{"formula": "LiTl11Pa4F32", "sg": "Cm", "xc": "PBE0", "volume [Å³/atom]": 19.6}
{"formula": "MoW3C4", "sg": "P-6m2", "case": "Cu at infinite dilution", "xc": "DFT (r2SCAN)", "heat of solution of Cu [eV]": 4.09, "heat of solution of Cu at saturation [eV]": 4.09, "change of volume by one atom of Cu [Å³]": -0.8}
{"formula": "Ga2AlSe3", "sg": "P-3c1", "xc": "DFT (r2SCAN)", "shear modulus [GPa]": 14, "Young's modulus [GPa]": 34}
{"formula": "WFeN2", "sg": "P63mc", "xc": "DFT (r2SCAN)", "volume [Å³/atom]": 9.8}